First-principles data

When Sn2CGe (space group P3m1, trigonal) is calculated with PBEsol, the DOS near EF (about ±0.2 eV) is 0.233 states/eV per atom and the average electron speed at the Fermi level is 3.899 10⁵ m/s.

We ran r²SCAN on MgAl2SnO6 (space group R32, rhombohedral) (external pressure of 8 GPa) and found that its volume strain εV is -3.755 %.